Calculated properties

crystal & symmetry & case & functional & remark & three-axis average of the transverse orbital MR at a field-mean free path product of 100 T nm [%] & three-axis average of the transverse orbital MR at a field-mean free path product of 1000 T nm [%] & longitudinal orbital MR (three-axis average, field × mean free path = 100 T nm) [%] & longitudinal orbital MR (three-axis average, field × mean free path = 1000 T nm) [%] \\
\hline
ZrTi2H4 & Fd-3m & r2SCAN structure & LAK + Boltzmann transport with a constant mean free path & not checked against measurements; its Fermi surface is small, so slight doping could change this greatly & 17 & 410 & 7.5 & 60 \\
LuPtP & P-6m2 & r2SCAN structure & r²SCAN + Boltzmann transport with a constant mean free path & not checked against measurements; the lattice has imaginary phonons at 295 K in one or more functionals & 0.21 & 11 & 0.032 & 2.0 \\
TaSiAs & P4/nmm & r2SCAN structure & r²SCAN + Boltzmann transport with a constant mean free path & not checked against measurements & 4.5 & 110 & 2.0 & 28 \\
YCd3 & Cmcm & r2SCAN structure, axes c < a < b & r²SCAN + spin-orbit coupling + Boltzmann transport with a constant mean free path & not checked against measurements & 2.0 & 56 & 0.79 & 16 \\
PtSbSe & P213 & r2SCAN structure & r²SCAN + Boltzmann transport with a constant mean free path & not checked against measurements & 1.5 & 46 & 0.62 & 20 \\
La2PBr2 & P-3m1 & r2SCAN structure & HSE06 + Boltzmann transport with a constant mean free path & not checked against measurements; without dispersion, so weakly bound layers or chains may lie too far apart & 0.43 & 30 & 0.16 & 13 \\
Ni3Sn4 & C2/m & r2SCAN structure, axes b < c < a & r²SCAN + Boltzmann transport with a constant mean free path & not checked against measurements & 1.6 & 44 & 0.82 & 23 \\
anti-CdI2-type ditantalum carbide & - & r2SCAN structure & HSE06 + Boltzmann transport with a constant mean free path & not checked against measurements & 1.7 & 72 & 1.2 & 40 \\